DFT results

When MgBeSi2As4 (I-4) is calculated with hybrid DFT (HSE06), the calculated least direct gap is 1.78 eV, the density is 3.82 g/cm³ and the energy above competing phases is 49 meV/atom. We ran DFT (r2SCAN) on AsCdPSi (I212121) and found that its volume is 22.6 Å³/atom.